zinc blende gallium phosphide, Te–vacancy defect pair (TeP–VGa), charge -1, spin 1/2, about Cs symmetry, nucleus: P with 3 Ga at 2.35 Å, with the most spin
functional: PBEsol on HSE06 geometries
remark: the isotropic part lacks core polarization; in a test radical the isotropic part was over 25% off the all-electron value
isotropic ³¹P hyperfine coupling constant: 289 MHz
³¹P anisotropic hyperfine coupling constant b (A∥ = a + 2b): 154 MHz